Computed values

Task: estimate the GGA-PBEsol result for a Ge substitutional on Ga (Ge_Ga) (site 2 of 6) in Ga3AlP3Sb (No. 156) (on 1 of 18 sublattice sites).
Answer: theoretical gap between filled and empty levels 0.000 eV

Task: estimate the GGA-PBEsol result for Al substituting for Sn in Ba4PbSn3O12 (Im-3m) (1 in 6).
Answer: theoretical gap between filled and empty levels 0.000 eV

Q: What does HSE give for a Sn substitutional on In (Sn_In) (site 4 of 4) in In4Ga2As3Sb3 (No. 156) (on 1 of 12 sublattice sites)?
A: The theoretical gap between filled and empty levels is 0.000 eV.

Task: estimate the r2SCAN+D3(BJ) result for a Cl substitutional on Se (Cl_Se) (next to 3 Pt) in SnPt3S4Se4 (No. 164) (with 25% chlorine).
Answer: theoretical gap between filled and empty levels 0.000 eV

Task: estimate the DFT-LDA result for Bi substituting for Te (next to 3 In) in In3GaTeSe3 (Cm) (1 in 6).
Answer: theoretical gap between filled and empty levels 0.000 eV

Task: estimate the PBEsol+SOC result for stannite Ag2ZnSnS4.
Answer: theoretical gap between filled and empty levels 0.123 eV

Task: estimate the DD-PBE0 result for Zn substituting for In in InGaSeTe (P63mc) (1 in 8).
Answer: theoretical gap between filled and empty levels 0.000 eV

Q: What does HSE06+D3(BJ) give for a neutral Li interstitial in AlBr4 (P-1) (30-atom cell)?
A: The theoretical gap between filled and empty levels is 1.990 eV, the net spin moment of the cell is 1 μB and the largest spin moment on one atom is 0.372 μB.

Task: estimate the HSEsol result for Bi substituting for P in TaP (I41md) (1 in 18).
Answer: theoretical gap between filled and empty levels 0.000 eV

Task: estimate the vdW-DF3-opt1 result for CuCdGaS3 (No. 8).
Answer: theoretical gap between filled and empty levels 0.132 eV

Task: estimate the HSE result for a N substitutional on O (N_O) (site 3 of 8) in Y2TaNbO8 (No. 1) (on 1 of 24 sublattice sites).
Answer: theoretical gap between filled and empty levels 2.368 eV, net spin moment of the cell 1 μB and largest spin moment on one atom 0.664 μB

Task: estimate the r²SCAN result for a neutral vacant S site (Va_S) in CaSO4 (No. 181) (54-atom simulation cell).
Answer: theoretical gap between filled and empty levels 0.982 eV

Task: estimate the rev-vdW-DF2 result for a Te substitutional on As (Te_As) in chalcopyrite ZnSiAs2 (with 25% tellurium).
Answer: theoretical gap between filled and empty levels 0.000 eV

Task: estimate the r2SCAN+SOC result for In4N2PAs (Pmm2).
Answer: theoretical gap between filled and empty levels 0.000 eV

Task: estimate the HSE result for a Ni substitutional on Mg (Ni_Mg) in antifluorite Mg2Ge (No. 225) (on 1 of 32 sublattice sites) (remark: doubtful).
Answer: theoretical gap between filled and empty levels 0.089 eV and net spin moment of the cell 2 μB

Q: What does HSE give for a neutral interstitial H atom (H_i) in alpha-K3NiO2 (24-atom simulation cell)?
A: The theoretical gap between filled and empty levels is 2.586 eV, the net spin moment of the cell is 5 μB and the largest spin moment on one atom is 1.403 μB.

Task: estimate the DD-RSH-CAM result for a neutral interstitial Ar atom (Ar_i) in Ta4Ni5Sn5 (No. 82) (28-atom simulation cell).
Answer: theoretical gap between filled and empty levels 0.177 eV

Task: estimate the GGA-PBEsol result for As substituting for S (site 3 of 5) in NaPS3 (P21/m) (1 in 24).
Answer: theoretical gap between filled and empty levels 0.556 eV

Task: estimate the DD-PBE0 result for a Si substitutional on N (Si_N) (next to 3 Mg and 2 Ta) in Mg2TaN3 (No. 15) (on 1 of 24 sublattice sites).
Answer: theoretical gap between filled and empty levels 1.112 eV, net spin moment of the cell 1 μB and largest spin moment on one atom 0.116 μB

Q: What does r2SCAN0 give for Cr substituting for Fe in FeZrBr6 (C2/m) (1 in 4)?
A: The theoretical gap between filled and empty levels is 1.910 eV, the net spin moment of the cell is 0.000 μB and the largest spin moment on one atom is 3.748 μB.

Q: What does N12 give for Si substituting for C in Nb3Al2C (P4132) (1 in 4)?
A: The theoretical gap between filled and empty levels is 0.000 eV.

Q: What does DD-PBE0 give for a Ge substitutional on S (Ge_S) in zinc-blende CdS (on 1 of 16 sublattice sites)?
A: The theoretical gap between filled and empty levels is 0.000 eV, the net spin moment of the cell is 2 μB and the largest spin moment on one atom is 0.517 μB.

Task: estimate the r2SCAN+D3(BJ) result for an I substitutional on Te (I_Te) (site 2 of 3) in Sb4Te3 (No. 12) (on 1 of 18 sublattice sites).
Answer: theoretical gap between filled and empty levels 0.000 eV

Q: What does AM05 give for a Pd substitutional on Mo (Pd_Mo) in scheelite-type SrMoO4 (No. 88) (on 1 of 4 sublattice sites)?
A: The theoretical gap between filled and empty levels is 0.849 eV.